{"compound": "hydroxylated m-HfO2(-111) (2.3 terminal OH/nm², 2.3 bridging OH/nm²)", "system": "tricarbonyl(trimethylenemethane)ruthenium adsorbed on a full inhibitor layer of (dimethylamino)trimethylsilane (bound by SiMe3(NMe2) + H* → SiC3H9* + C2H7N; 3.1 per nm²), 1.31 nm² periodic slab model", "method": "transition-state theory on optB88-vdW//r2SCAN+rVV10", "remark": "not checked against measurements; with estimated vibrations", "log10 of the rate constant of molecular desorption in s⁻¹ (150 °C)": 12.3}
{"compound": "bare W(110)", "system": "reaction Hf(NEtMe)4 → Hf(NEtMe)3* + NEtMe* (Hf(NEtMe)4 = tetrakis(ethylmethylamido)hafnium) at a full inhibitor layer of butanethiol (bound by BuSH → C4H9S* + ½ H2; 6.1 per nm²), less one molecule per cell,, 1.48 nm² cell, gas at 10 Pa", "method": "transition-state theory on r2SCAN+rVV10", "remark": "not checked against measurements; from a constrained structure, not a true saddle; the reference layer relaxed to a lower form; with estimated vibrations", "log10 of the prefactor of the reaction from the adsorbed state in s⁻¹ (250 °C)": 9.6, "log10 of the rate constant of the reaction from the adsorbed state in s⁻¹ (250 °C)": -58.8}
{"compound": "amorphous Si3N4 with 4.3 NH2 and 4.3 NH per nm², carrying the product of N-H* + CoCp2 → N-Co(C5H5)* + CpH", "system": "reaction Co(C5H5)* + H2 → CoH(C5H5)* + H* (with that H on an atom that held the fragment), supercell area 1.16 nm², p_gas = 10 Pa", "method": "transition-state theory on HSE06-D3(BJ)//r2SCAN+rVV10", "remark": "not checked against measurements; a bond of the adsorbed molecule is much longer than in the gas; includes a rearrangement of the surface; its edge-sharing tetrahedra may be unusually reactive; one patch of a glass that a learned potential made; the precursor's own reaction is doubtful; the reference surface relaxed to a lower form; the slab has a lower form", "Arrhenius activation energy of the reaction from the adsorbed state (250 °C) [eV]": 0.63, "log10 of the rate constant of the reaction from the adsorbed state in s⁻¹ (250 °C)": 7.3, "log10 of the forward rate per site in s⁻¹, ignoring the reverse reaction (250 °C)": -1.1}
{"compound": "clean Ru(0001) surface", "system": "tetrakis(dimethylamido)hafnium adsorbed on a full inhibitor layer of p-toluidine (bound by toluidine → C7H8N* + ½ H2; 1.9 per nm²), 1.57 nm² periodic slab model", "method": "transition-state theory on optB88-vdW//r2SCAN+rVV10", "remark": "not checked against measurements; with estimated vibrations", "Arrhenius activation energy of molecular desorption (250 °C) [eV]": 0.90, "log10 of the rate constant of molecular desorption in s⁻¹ (150 °C)": 8.3, "log10 of the rate constant of molecular desorption in s⁻¹ (250 °C)": 10.4, "log10 of the rate constant of molecular desorption in s⁻¹ (350 °C)": 11.8}
{"compound": "clean Rh(111) surface", "system": "reaction Hf(NMe2)4 → Hf(NMe2)3* + NMe2* (Hf(NMe2)4 = tetrakis(dimethylamido)hafnium), 0.99 nm² periodic slab model", "method": "RPBE//r2SCAN+rVV10", "remark": "r2SCAN+rVV10 missed its lab check on barriers; crowded by its periodic images; its electronic state is in doubt; r2SCAN+rVV10's magnetism here may be an artefact", "activation barrier (from the adsorbed state) [eV]": 0.79, "transition-state energy (relative to the separated reactants) [eV]": 1.12}
{"compound": "amorphous SiO2 with 4.1 OH per nm²", "system": "reaction O-H* + HfCl4 → O-HfCl3* + HCl at a full inhibitor layer of (dimethylamino)dimethyl(octyl)silane (bound by SiMe2(nOct)(NMe2) + H* → SiC10H23* + C2H7N; 2.8 per nm²), 1.45 nm² cell, gas at 10 Pa", "method": "transition-state theory on r2SCAN+rVV10", "remark": "not checked against measurements; one patch of a glass that a learned potential made; the slab has a lower form; with estimated vibrations", "Arrhenius activation energy of the reaction from the adsorbed state (250 °C) [eV]": 2.03, "log10 of the prefactor of the reaction from the adsorbed state in s⁻¹ (250 °C)": 11.6, "log10 of the rate constant of the reaction from the adsorbed state in s⁻¹ (250 °C)": -7.9, "log10 of the reverse rate constant in s⁻¹ (250 °C)": 12.0, "log10 of the reaction probability per collision (250 °C)": -19.2}
{"compound": "clean Cu(110) surface", "system": "reaction [C4H9S]* + MoCl5 → Cl* + [C4H9S]MoCl4 at a full inhibitor layer of butanethiol (bound by BuSH → C4H9S* + ½ H2; 5.6 per nm²), less one molecule per cell,, 1.08 nm² periodic slab model", "method": "rev-vdW-DF2//r2SCAN+rVV10", "remark": "not checked against measurements; from a constrained structure, not a true saddle; the top may be a constrained point on the way into the layer", "transition-state energy (relative to the separated reactants) [eV]": -0.73}
{"compound": "a-MoO3 surface (4.1 OH nm⁻²) representing the native oxide of molybdenum", "system": "reaction O-H* + Hf(MeCp)2Me2 → O-Hf(MeCp)2Me* + CH4 (Hf(MeCp)2Me2 = dimethylbis(methylcyclopentadienyl)hafnium), 1.46 nm² periodic slab model", "method": "r2SCAN+rVV10", "remark": "this method missed its lab check on barriers; from a constrained structure, not a true saddle; one patch of a glass that a learned potential made", "activation barrier (from the adsorbed state) [eV]": 0.43, "transition-state energy (relative to the separated reactants) [eV]": -0.56}